{"formula": "PbBrCl", "sg": "P4/nmm", "xc": "DFT-LDA", "electron effective mass m* [mₑ]": 0.45}
{"formula": "zinc-blende CdTe", "sg": "F-43m", "xc": "GLLB-SC", "electron effective mass m* [mₑ]": 0.09, "lab value": "electron mass 0.11 m_e (zincblende, 300 K)"}